With DFT-PBEsol, we obtain for Al3NAs2 (space group I-4m2) (at 12 GPa) (remark: without LO-TO splitting) a maximum zone-center phonon frequency (no LO-TO splitting) of 608 1/cm.

With DFT-PBEsol, we obtain for InPbCsCl6 (space group P312) (-2.4% strain applied along the [11-20] axis) (remark: without LO-TO splitting) a maximum zone-center phonon frequency (no LO-TO splitting) of 256 1/cm.

Calculations on LuCdAsS (space group R3m) with DFT-HSE06 (remark: without LO-TO splitting) yield a maximum zone-center phonon frequency (no LO-TO splitting) of 283 1/cm.

With PET-OMAD-S (machine-learned potential), we obtain for GaPdTiLi (space group F-43m) (remark: without LO-TO splitting) a maximum zone-center phonon frequency (no LO-TO splitting) of 418 1/cm.